DFT results

According to DD-PBE0, nitrogen incorporated in place of oxygen in an amorphous In-Ga-O network (In-to-Ga ratio of 3 to 1) (at an O position whose bonds measured 1.89 and 1.98 Å to Ga and 2.15 and 2.45 Å to In before the defect was created) (remark: a learned potential made the glass; not checked against measurements, and a related check on crystals missed; a single hole may be bound too weakly; one site in one model) has an effective electron correlation energy (U) of -0.77 eV.

At the rev-vdW-DF2//r2SCAN+rVV10 level, the reaction RuO4 → RuO4* (in which the surface's Si-N bond parts) at a full inhibitor layer of benzotriazole (bound by benzotriazole + NH2* → C6H4N3* + NH3; 3.4 per nm²), less one molecule per cell, on amorphous Si3N4 with 4.3 NH2 and 4.3 NH per 100 Å² of surface (1.16 nm² supercell) (remark: not checked against measurements; from a constrained structure, not a true saddle; its edge-sharing tetrahedra may be unusually reactive; one patch of a glass that a learned potential made; the slab has a lower form) shows a transition-state level, with the zero of energy at the separated reactants of 3.89 eV, a surface reaction barrier starting from the adsorbed state of 4.46 eV and a TS energy on the inhibited surface relative to that on the uninhibited surface, each at its best site of 3.56 eV.

At the r2SCAN level, a Zn atom (bonded to 4 O; 3.75 Å from the defect) at an O vacancy holding one H (charge +1; as H on metal; the missing O was bonded to 2 Ga and 2 Zn; nearest metals Ga at 1.9 Å, Zn at 2.1 Å, Zn at 2.5 Å, Ga at 3.0 Å and Zn at 3.1 Å) in amorphous mixed oxide of indium, gallium and zinc in the atomic proportions 1:3:6 (remark: not checked against measurements; a learned potential made the glass; without the cell's charged background, about 0.2 eV higher per unit of positive charge; with the core hole its sign may differ) shows a Zn 1s binding energy shift without final-state effects, relative to the Zn average in the defect-free film of -0.17 eV and a Zn 1s binding energy shift in the initial-state approximation, relative to the same atom without the defect of -0.09 eV.

According to one-shot HSE06 on r2SCAN+rVV10 orbitals and geometries, a free-standing (-101) film of 8 cation layers cut from monoclinic (P21/c) Hf0.5Zr0.5O2 (Hf and Zr in alternate planes, with 2 H2O taken up on each face per 35 Å² cell) (remark: this method missed its lab check; sensitive to the arrangement of H; the k-mesh can miss a band edge) has an average bulk-referenced IP of the two surfaces of 7.33 eV.

At the RPBE level, an isolated Co atom adsorbed at the B-type ledge of Pt(111) (triangular microfacet geometry) (remark: the same calculation in r2SCAN+rVV10 missed its lab check on barriers) shows an energy barrier for adatom hops across the upper terrace of 0.206 eV, a ledge diffusion barrier, hopping at the foot of the step of 0.203 eV, a descent saddle-point energy for the hop mechanism, relative to the upper-edge adsorption site of 0.414 eV, an Ehrlich-Schwoebel (ES) barrier, hopping mechanism, as descent saddle minus terrace saddle of 0.223 eV, a step-descent barrier by exchange, from the upper step edge of 0.472 eV and a ΔE_ES for the exchange mechanism, E_TS(descent) − E_TS(terrace) of 0.281 eV.

According to LC-ωPBE-D3(BJ)/SMD//B3LYP-D4, the aqueous cleavage of the Si-O bond of Si(OH)2-O in the ring Si(OH)2O(SiH2O)2 (a cluster model of strained SiO2) by F⁻ (3 extra explicit H2O, [etchant] = 1 M, associative pathway) (remark: this method missed its lab check) has a Gibbs free energy barrier at 25 °C (largest rise from the reactants or any preceding minimum) of 54.7 kJ/mol and a log10(k_Eyring/s⁻¹) per bond at 25 °C with 1 mol/L etchant of 3.2.

According to transition-state theory on rev-vdW-DF2//r2SCAN+rVV10, the reaction Hf(NEtMe)4 → C12H31HfN4* + H* (by C-H scission; Hf(NEtMe)4 = tetrakis(ethylmethylamido)hafnium) at a full inhibitor layer of acetic acid (bound by AcOH → C2H3O2* + ½ H2; 6.7 per nm²) on bare Cu(111) (1.48 nm² cell, gas at 10 Pa) (remark: not checked against measurements; a product has no bond to the surface, and might desorb; assumes that the H is carried off; the inhibitors move aside, over an unknown barrier; with estimated vibrations) has a log10 of the site-normalized net reaction rate in s⁻¹ at 150 °C, with competing channels neglected of -29.2, a log10 of the site-normalized net reaction rate in s⁻¹ at 250 °C, with competing channels neglected of -24.4 and a log10 of the site-normalized net reaction rate in s⁻¹ at 350 °C, with competing channels neglected of -21.2.

According to B3LYP-D4/C-PCM with no outer waters, MoO3F2(H2O)²⁻ (aq) (distorted octahedral singlet complex) has a highest harmonic frequency of 3825 cm-1.

According to ωB97M-V/C-PCM//B3LYP-D4, the aqueous cleavage of the Si-Si bond of SiH(OSiH3)2-SiH3 (a cluster model of silicon's native oxide) by HF (3 further explicit waters, etchant at 1 mol/L, an alternative to the lowest path found, associative path) (remark: this method missed its lab check) has a Gibbs free energy barrier at 25 °C (largest rise from the reactants or any preceding minimum) of 103.7 kJ/mol.

According to PBEsol on HSE06 geometries, Au on Si's site in diamond cubic Si (Fd-3m) (charge 0, spin 1/2, about C1 symmetry, nucleus: Si with 3 Si at 2.33 to 2.38 Å and 1 Au at 2.44 Å, 3.97 Å from the atom with the most spin) (remark: not the lowest state that a search found; the ground state is unsure; the isotropic part lacks core polarization) has an isotropic hyperfine constant a(²⁹Si) of -47.3 MHz and an anisotropic part b of the silicon-29 hyperfine interaction (where A∥ = a + 2b) of -14.6 MHz.

According to harmonic transition-state theory on r2SCAN+rVV10//rev-vdW-DF2, the reaction Al(CH3CH(CH2)CH3)(acac)* → Al(CH3CH(CH2)CH3)* + acac* on Al-terminated RuAl(100) (acac: acetylacetonate) (remark: the same calculation in rev-vdW-DF2 missed its lab check on barriers; DFT didn't follow the whole path) has a log10 k_fwd (s⁻¹) at 200 °C of -11.8, a log10 k_fwd (s⁻¹) at 300 °C of -7.1, a log10 k_fwd (s⁻¹) at 400 °C of -3.8 and a base-10 logarithm of the per-site reverse rate constant in s⁻¹ at 300 °C and unit coverages of 12.9.

According to LAK + Boltzmann transport with a constant mean free path, intermetallic Y2MgCu2 (P4/mbm) (geometry optimized at the r²SCAN level) (remark: not checked against measurements) has a three-axis average of the transverse orbital MR at a field-mean free path product of 100 T nm of 2.0 %, a three-axis average of the transverse orbital MR at a field-mean free path product of 1000 T nm of 39 %, a longitudinal orbital MR (three-axis average, field × mean free path = 100 T nm) of 1.0 % and a longitudinal orbital MR (three-axis average, field × mean free path = 1000 T nm) of 14 %.

At the r2SCAN level, a free-standing 0.37 nm thick (111) film of titanium(III) nitride (Fm-3m) (3-layer slab, Ti-terminated on both sides) (remark: this method missed its lab check on elements' work functions; magnetic here, unlike the bulk, perhaps spuriously) shows a Φ of 4.55 eV.

According to r2SCAN, La_i in amorphous TiO2 (in the +3 charge state, mean over the most stable site of each cell) (remark: a learned potential made the glass) has a q_Bader(La) of 2.26 e and a total spin moment of the cell of 0 μ_B.

At the r2SCAN+rVV10 level, the removal of one surface atom as HfBr4(g) on HfO2(-111) in the monoclinic phase, hydroxylated, with 2.3 atop and 2.3 bridge-site OH per nm² and 4.6 OH per nm² exchanged for Br (1.31 nm² surface cell) (remark: not checked against measurements; an upper bound) shows an energy cost of removal at the easiest site found, with any ligands abstracted from the surface of 8.15 eV.

At the r2SCAN+rVV10 level, the reaction Al-O + HF → Al-F + H-O of one molecule with one Al-O bond in vitreous Al2O3 (search over bonds of this kind, lowest result) (remark: this method missed its lab check on reaction energies; a learned potential made the glass; the search is unsure in glasses with a metal; the attacked bond doesn't fully break) shows an overall reaction energy from the free gas molecule and guest-free glass to the product (negative if downhill) of -1.59 eV.